{"compound": "cubic Sn4GeC3", "space_group": "P-43m", "method": "r2SCAN", "enthalpy of mixing ΔH_mix from the F-43m end members SnC and SnGe [meV atom⁻¹]": 229.4}